First-principles data

clean Ir(111) surface after uptake of 11.8 H atoms/nm², 0.76 nm² slab cell; r²SCAN+rVV10 (remark: from a provisional projection); mean H-Ir ICOHP for added hydrogen bonded to 1 Ir: -3.77 eV; mean H-Ir bond order (ICOBI) for added H bonded to 1 Ir: 0.63